Calculated properties

Formula  Case  Functional  Remark  E_FS relative to neutral DB + HCl(g) [eV]
near-interface Ge dangling bond with three Ge back-bonds at GeO₂/Ge(001)  1.5 Å into the Ge from interface 2, total charge 0, reaction: Ge• + HCl → Ge-Cl + H  RPBE  one path at one site in one model; the released atom ends up bonded, not free; an end point may not be fully relaxed; not checked against measurements  1.96